First-principles data

| formula | symmetry | case | method | result |
|---|---|---|---|---|
| SnGa2Cd3O8 | Cm | (001) plane strained biaxially by +2.4%, remaining dimensions unchanged | DFT (LDA) | mean distance to the nearest neighbour 2.039 Å; shortest distance from Cd to its first shell of neighbours 2.157 Å; longest distance from Cd to its first shell of neighbours 2.823 Å |
| KNaNiF4 | Fmm2 | +2% biaxial strain in the (110) plane, other dimensions held | DFT-r2SCAN | mean distance to the nearest neighbour 2.141 Å; shortest distance from K to its first shell of neighbours 2.501 Å; longest distance from K to its first shell of neighbours 2.848 Å |
| WCu2Br6 | - | two-dimensional structure | DFT-PBE | mean distance to the nearest neighbour 2.399 Å; height between the outermost atoms 2.965 Å; lattice constant a 6.778 Å; mean distance from the W site to its 6 nearest neighbours 2.544 Å |
| orthorhombic tridymite (SiO2) | C222_1 | (100) plane strained biaxially by +3%, remaining dimensions unchanged | DFT-PBE | mean distance to the nearest neighbour 1.625 Å; shortest distance from Si to its first shell of neighbours 1.623 Å; longest distance from Si to its first shell of neighbours 1.632 Å |
| thortveitite-type In2Ge2O7 | - | under +1.8% shear between [100] and [010] | DFT-PBEsol | mean distance to the nearest neighbour 1.821 Å; shortest distance from O to its first shell of neighbours 1.733 Å; longest distance from O to its first shell of neighbours 1.767 Å |
| SbB2P3 | P3m1 | keeping the GaB2P3 lattice | DFT-PBE | mean distance to the nearest neighbour 2.003 Å; mean distance from the Sb site to its 4 nearest neighbours 2.513 Å |
| Ag2Se | Cmce | on the lattice of Ag2Te | DFT-r2SCAN | mean distance to the nearest neighbour 2.863 Å; mean distance from the Se site to its 8 nearest neighbours 2.922 Å |
| V2Ti3S2Se8 | P3m1 | keeping the Zr3V2S2Se8 lattice | PBE+D3(BJ) | mean distance to the nearest neighbour 2.524 Å; mean distance from the Ti site to its 6 nearest neighbours 2.550 Å |
| PtTiSTe3 | - | two-dimensional structure, biaxial strain ε∥ = -1.5% | DFT-PBEsol | mean distance to the nearest neighbour 2.526 Å; height between the outermost atoms 3.496 Å; shortest distance from S to its first shell of neighbours 2.352 Å; longest distance from S to its first shell of neighbours 2.469 Å |
| InLiO2 | P4/nmm | (001) plane strained biaxially by +1.5%, remaining dimensions unchanged | PBE+D3(BJ) | mean distance to the nearest neighbour 1.996 Å; shortest distance from In to its first shell of neighbours 1.981 Å; longest distance from In to its first shell of neighbours 2.418 Å |
| Al3InZn2O8 | Cm | (100) plane strained biaxially by -4.5%, remaining dimensions unchanged | DFT-PBE | mean distance to the nearest neighbour 1.875 Å; shortest distance from Al to its first shell of neighbours 1.746 Å; longest distance from Al to its first shell of neighbours 1.977 Å |
| Ru2ClBr5 | Amm2 | -1.5% uniaxial strain along [100], other dimensions held | PBE+D3(BJ) | mean distance to the nearest neighbour 2.446 Å; shortest distance from Br to its first shell of neighbours 2.483 Å; longest distance from Br to its first shell of neighbours 2.496 Å |